Computed values

Task: estimate the DFT-r2SCAN result for Cr at the Σ13 (431)[-111] STGB in bcc Mo (substituting on the most compressed Mo site, one solute atom per 1.01 nm²) (remark: this method missed its lab check).
Answer: solute binding energy relative to a substitutional site in bulk Mo, negative if bound -0.49 eV